Simulation summary

Formula, Case, Method, Result
gaseous BCl2NHNH2, -, ωB97X-D3(BJ), electric dipole moment 1.54 D
gaseous CoF2, name: cobalt difluoride, ωB97M-V without VV10//ωB97X-D3(BJ), electric dipole moment 0.00 D
gaseous LaCp3(NHMe2), -, PBE0-D3(BJ), molecular dipole moment 4.09 D; E_HOMO -5.66 eV; theoretical ΔE_HOMO-LUMO 5.16 eV; zero-point vibrational energy 908.1 kJ/mol; S⦵(298 K) 607 J/(mol K); strongest IR band position (harmonic) 775 cm-1
gaseous Co(MeCp)2, name: bis(methylcyclopentadienyl)cobalt, ωB97M-V without VV10//ωB97X-D3(BJ), electric dipole moment 0.48 D